Within GFN1-xTB (tight binding), wolfram is found to have a shear modulus (VRH average) of 140.7 GPa, a Hill Young's modulus EH of 362.1 GPa, an elastic tensor component C11 of 424.7 GPa, an elastic tensor component C12 of 212.7 GPa, an elastic tensor component C44 of 170.1 GPa and a ν_VRH of 0.287. Measurements on it find a shear modulus of 160.6 GPa (bcc), a Young's modulus of 400 GPa (wire), a C11 of 501 GPa (bcc), a C12 of 205 GPa (bcc), a C44 of 161 GPa (cubic, single crystal, 298 K, adiabatic) and a Poisson's ratio of 0.284 (bcc, 293 K).